DFT results

1. RuO2 [Pa-3], (110) surface, 6.8 Å film: AM05 density of states within about 0.2 eV of the Fermi level 0.607 states/eV per atom
2. Cu$_2$ClBr [Pmc2$_1$, No. 26], (010) surface, film 19.8 angstroms in thickness: PBE+D3(BJ) electron affinity 4.14 eV